DFT results

When GaMnF5 (space group C2/c) is calculated with HSE06, the computed least direct gap is 4.85 eV and the computed band gap with spin-orbit coupling is 4.83 eV.

When NaCaRuGe2 (space group C2/m) is calculated with r2SCAN, the density is 4.86 g/cm³, the energy above competing phases is 71 meV/atom, the cohesive energy is 3.85 eV/atom and the states at Fermi level is 0.47 per eV per atom.

When V2P5O16 (space group P2/c) is calculated with r2SCAN (remark: the magnetic order is undecided), the net moment is 0.13 μB/atom.

When CdCu2GeTe3S (space group Cm) is calculated with r2SCAN+rVV10, the density is 5.85 g/cm³, the energy above competing phases is 34 meV/atom and the cohesive energy is 3.29 eV/atom.

When the O(i) defect in alpha-mercury sulfide is calculated with the study of a defect (r2SCAN+rVV10, against HSE06's band edges), the defect's formation energy in mid-gap, under the growth that favours it is 1.04 eV and the interstitial's formation energy in mid-gap, from its element is -0.62 eV.

We ran HSE06 on MoCa2O4 (space group Pbca) and found that its computed band gap is 1.69 eV.

When the (10-11) surface of CuScS2 (space group P3m1) is calculated with r2SCAN+rVV10 (remark: may be polar), the surface energy is 0.75 J/m2.

We ran r2SCAN on a dilute Mg solute in Nb2N3 (space group Pnma) and found that its heat of solution of Mg on Nb's site is -0.77 eV, its heat of solution of Mg on Nb's site at saturation is 1.81 eV and its change of volume by one atom of Mg on Nb's site is -0.4 Å³.